## orthorhombic GaLaCaGe in Amm2
GGA-PBEsol results
DOS near E$_{F}$ (about ±0.2 eV): 0.500 states/eV per atom
avg. Fermi velocity v$_{F}$: 3.089 10⁵ m/s
Hill-averaged shear modulus G$_{H}$: 34.37 GPa
VRH Young's modulus: 85.56 GPa
ν$_{H}$: 0.245
longitudinal sound velocity v$_{l}$ (polycrystalline): 4.415 km s⁻¹

## orthorhombic CuBa$_{2}$O$_{3}$ in Immm, biaxially strained by -1.6% in the (001) plane
r²SCAN results
DOS near E$_{F}$ (about ±0.2 eV): 0.117 states/eV per atom
elastic strain energy: 4.897 meV per atom
⟨σ$_{∥}$⟩ (tension positive): -2.713 GPa

## tetragonal Pd$_{2}$W$_{3}$ in I4/mmm, biaxially strained by +2% in the (110) plane
r2SCAN+SOC results
DOS near E$_{F}$ (about ±0.2 eV): 0.728 states/eV per atom

## NpIr2Si2 in P4/nmm, +1.5% uniaxial strain along [001]
MS-PBEl results
remark: not the ground state
DOS near E$_{F}$ (about ±0.2 eV): 0.995 states/eV per atom
spin polarization near the Fermi level: 52.80 %
max. atomic spin moment m$_{s}$: 3.422 Bohr magnetons
elastic strain energy: 2.354 meV per atom
stress along the uniaxial loading direction (positive for tension): 3.070 GPa

## orthorhombic InPd$_{2}$Sr in Pmma, (001) biaxial strain, ε$_{∥}$ = +2%, ε$_{⊥}$ = 0
GGA-PBEsol results
DOS near E$_{F}$ (about ±0.2 eV): 0.420 states/eV per atom
elastic strain energy: 8.481 meV per atom
⟨σ$_{∥}$⟩ (tension positive): 2.958 GPa

## rhombohedral Zn$_{3}$N$_{2}$ in R$\bar{3}$c
TM results
DOS near E$_{F}$ (about ±0.2 eV): 0.050 states/eV per atom

## orthorhombic Zn$_{3}$Ti$_{5}$ in Cmmm, constrained to the Ti$_{5}$Al$_{3}$ lattice
TM results
DOS near E$_{F}$ (about ±0.2 eV): 1.207 states/eV per atom

## tetragonal Pd$_{2}$MnSc in P4/mmm
DFT-LDA results
DOS near E$_{F}$ (about ±0.2 eV): 0.632 states/eV per atom
avg. Fermi velocity v$_{F}$: 3.455 10⁵ m/s
spin polarization near the Fermi level: -83.37 %
max. atomic spin moment m$_{s}$: 3.441 Bohr magnetons

## bct Sn in I4/mmm
TPSS results
DOS near E$_{F}$ (about ±0.2 eV): 0.548 states/eV per atom
avg. Fermi velocity v$_{F}$: 15.08 10⁵ m/s

## monoclinic NiRu$_{3}$W$_{2}$ in Cm, biaxially strained by +2.4% in the (100) plane
optPBE-vdW results
DOS near E$_{F}$ (about ±0.2 eV): 1.141 states/eV per atom
elastic strain energy: 19.93 meV per atom
⟨σ$_{∥}$⟩ (tension positive): 9.254 GPa

## HfTiV2N4 in Pmm2, -1.6% uniaxial strain along [001]
GGA-PBEsol results
DOS near E$_{F}$ (about ±0.2 eV): 0.605 states/eV per atom
elastic strain energy: 3.293 meV per atom
stress along the uniaxial loading direction (positive for tension): -6.826 GPa

## tetragonal Ga$_{2}$AgLaMg in I$\bar{4}$m2, constrained to the MgLaAgSi$_{2}$ lattice
optB88-vdW results
DOS near E$_{F}$ (about ±0.2 eV): 0.468 states/eV per atom

## cubic perovskite NbBaO$_{3}$, P = 3 GPa
SCAN results
DOS near E$_{F}$ (about ±0.2 eV): 0.252 states/eV per atom

## cubic InAuPdZr in F$\bar{4}$3m, biaxially strained by +1% in the (111) plane
DFT-LDA results
DOS near E$_{F}$ (about ±0.2 eV): 0.458 states/eV per atom
avg. Fermi velocity v$_{F}$: 5.706 10⁵ m/s

## tetragonal Pt$_{4}$MnNb$_{5}$ in P4/mmm, constrained to the Nb$_{5}$MnRh$_{4}$ lattice
GGA-PBEsol results
DOS near E$_{F}$ (about ±0.2 eV): 0.864 states/eV per atom

## rhombohedral PtIrGe$_{2}$Si$_{2}$ in R$\bar{3}$m, biaxially strained by +2.4% in the (0001) plane
BLYP results
DOS near E$_{F}$ (about ±0.2 eV): 0.254 states/eV per atom

## Ti5W in P6/mmm
optB88-vdW results
DOS near E$_{F}$ (about ±0.2 eV): 1.147 states/eV per atom

## orthorhombic Cd$_{3}$Ti in Pmmn
MS0 results
DOS near E$_{F}$ (about ±0.2 eV): 0.861 states/eV per atom

## rhombohedral Ni$_{2}$SSe$_{2}$ in R$\bar{3}$m, P = 3 GPa
GGA-PBEsol results
DOS near E$_{F}$ (about ±0.2 eV): 0.593 states/eV per atom

## Co2AuCu2In in P3m1, at 8 GPa
r2SCAN-L results
DOS near E$_{F}$ (about ±0.2 eV): 0.721 states/eV per atom
spin polarization near the Fermi level: -50.03 %
max. atomic spin moment m$_{s}$: 1.189 Bohr magnetons

## tetragonal AlMn$_{2}$W in P4/mmm, constrained to the WMn$_{2}$In lattice
GGA-PBEsol results
DOS near E$_{F}$ (about ±0.2 eV): 0.979 states/eV per atom
avg. Fermi velocity v$_{F}$: 1.855 10⁵ m/s
spin polarization near the Fermi level: -74.19 %
max. atomic spin moment m$_{s}$: 0.517 Bohr magnetons
magnetocrystalline anisotropy energy (positive for an easy axis): -0.126 meV per atom
magnetocrystalline anisotropy energy density (positive for an easy axis): -1.443 MJ/m³

## hexagonal SnZnSr in P$\bar{6}$m2
HSE03 results
DOS near E$_{F}$ (about ±0.2 eV): 0.357 states/eV per atom

## orthorhombic CTe$_{2}$ in Cmce, P = 6 GPa
r2SCAN+D3(BJ) results
DOS near E$_{F}$ (about ±0.2 eV): 0.194 states/eV per atom

## TiSe2 in R-3m
rev-vdW-DF2 results
DOS near E$_{F}$ (about ±0.2 eV): 0.316 states/eV per atom

## Gd1 Ge1 Pt3 in P4mm, in the ScPt3Ge lattice
PBEsol+SOC results
DOS near E$_{F}$ (about ±0.2 eV): 0.461 states/eV per atom
max. atomic spin moment m$_{s}$: 6.725 Bohr magnetons
largest single-atom μ$_{orb}$ (magnitude): 0.062 Bohr magnetons

## rock-salt HgS in Fm$\bar{3}$m
HSEsol results
DOS near E$_{F}$ (about ±0.2 eV): 0.331 states/eV per atom
avg. Fermi velocity v$_{F}$: 5.681 10⁵ m/s

## Sc5Cu4Al in P4/mmm, +4.5% uniaxial strain along [100]
HISS results
DOS near E$_{F}$ (about ±0.2 eV): 0.496 states/eV per atom

## La2RhPt3Sn4 in P-4m2
LAK results
DOS near E$_{F}$ (about ±0.2 eV): 0.548 states/eV per atom

## orthorhombic AlMg$_{2}$Si$_{2}$ in Immm, uniaxial strain ∥ [010]: -0.8%
r²SCAN results
DOS near E$_{F}$ (about ±0.2 eV): 0.314 states/eV per atom
elastic strain energy: 0.766 meV per atom
stress along the uniaxial loading direction (positive for tension): -1.742 GPa

## cubic PbCd$_{3}$Te$_{4}$ in Pm$\bar{3}$m
rSCAN results
DOS near E$_{F}$ (about ±0.2 eV): 0.218 states/eV per atom

## orthorhombic Cu$_{3}$Co$_{2}$Rh$_{2}$Ir in Fmmm
SOGGA results
DOS near E$_{F}$ (about ±0.2 eV): 1.516 states/eV per atom
spin polarization near the Fermi level: -46.99 %
max. atomic spin moment m$_{s}$: 1.594 Bohr magnetons

## orthorhombic Mn$_{4}$Sr$_{2}$Si$_{3}$Ge in Amm2, P = 6 GPa
HSE results
DOS near E$_{F}$ (about ±0.2 eV): 0.398 states/eV per atom
spin polarization near the Fermi level: 2.72 %
max. atomic spin moment m$_{s}$: 3.509 Bohr magnetons